First-principles data

Q: What does r2SCAN+D3(BJ) give for a neutral Se vacancy (site 1 of 3) in Ga8Te4Se3S in P3m1 (48-atom cell)?
A: The avg. 1NN radial relaxation around the defect (+ outward, − inward) is -0.092 angstrom and the maximum change in position of a host atom is 0.706 angstrom.

Q: What does PBE give for a neutral Sb vacancy in GaMo₆Sb in Pm-3 (32-atom supercell)?
A: The avg. 1NN radial relaxation around the defect (+ outward, − inward) is -0.110 angstrom and the maximum change in position of a host atom is 0.111 angstrom.